DFT results

Task: estimate the HSE06 result for magnesium cadmium titanium oxide (MgCdTi2O6) in R3, #146.
Answer: formation enthalpy -2.73 eV atom⁻¹

Task: estimate the r2SCAN+rVV10 result for ordered Hf0.75Zr0.25O2 in I-42m, #121.
Answer: formation enthalpy -3.81 eV atom⁻¹

Task: estimate the r2SCAN result for NaYIrO4 in Pnma.
Answer: formation enthalpy -2.14 eV atom⁻¹

Q: What does r2SCANh give for Ga18O18(AsO4)5(PO4) in P1, #1?
A: The formation enthalpy is -1.92 eV atom⁻¹.

Task: estimate the r2SCAN result for iron cobalt gallium silicide (Fe4Co8Ga3Si) in Pm-3m, #221.
Answer: formation enthalpy -0.31 eV atom⁻¹

Task: estimate the r2SCAN+rVV10 result for aluminum titanium vanadium nitride (AlTi2V2N3) in P6_3/mmc, #194.
Answer: formation enthalpy -1.48 eV atom⁻¹

Task: estimate the vdW-DF-cx result for Sb4O(NO3)(PO4)3 in Cm.
Answer: formation enthalpy -1.60 eV atom⁻¹

Q: What does HSE06+D3 give for cadmium beryllium selenide (Cd3BeSe4) in P-43m, #215?
A: The formation enthalpy is -0.71 eV atom⁻¹.

Q: What does r2SCAN give for MgCu24Al7 intermetallic in Imm2, #44?
A: The formation enthalpy is -0.18 eV atom⁻¹.

Q: What does r2SCAN give for Al2SiTe in C2/m, #12?
A: The formation enthalpy is -0.20 eV atom⁻¹.

Task: estimate the HSE06 result for gallium telluride (Ga2Te5) in I4/m, #87.
Answer: formation enthalpy -0.31 eV atom⁻¹

Task: estimate the r2SCAN+rVV10 result for MnP-type NiGe (spin-paired calculation).
Answer: formation enthalpy -0.28 eV atom⁻¹

Task: estimate the r2SCAN+rVV10 result for magnesium scandium aluminum oxide (MgScAlO4) in P2_1/m, #11.
Answer: formation enthalpy -3.45 eV atom⁻¹

Task: estimate the HSE06 result for Ca6SiO8 in Fm-3m.
Answer: formation enthalpy -2.92 eV atom⁻¹

Task: estimate the r2SCAN result for Ca2Zn12Al5 intermetallic in R-3m, #166.
Answer: formation enthalpy -0.18 eV atom⁻¹

Task: estimate the r2SCAN result for SrTa2O3(PO4)2 in R-3m, #166.
Answer: formation enthalpy -2.92 eV atom⁻¹